With DFT (r2SCAN), we obtain for an N vacancy near the interface of SiO2 on Si3N4 (4.6 Å into the amorphous Si3N4 from interface 1, at a site bonded to 3 Si) (remark: one site in one model; shallow levels aren't counted) a stable charge with the Fermi level at the VBM of amorphous Si3N4 of 1 e and a stable charge with the Fermi level at the CBM of amorphous Si3N4 of -2 e.